First-principles data

α-bismuth(III) oxide / r2SCAN+rVV10 / density 8.86 g/cm³ / cohesive energy 3.95 eV/atom [experiment: density 9.39 g/cm³ (α), cohesive energy 1735.6 kJ/mol (298.15 K, enthalpy of atomisation at 298 K)]
bismuth oxytelluride (Bi₂O₂Te) (I4/mmm, tetragonal), (116) surface / r2SCAN+rVV10 / surface energy 0.6 J/m²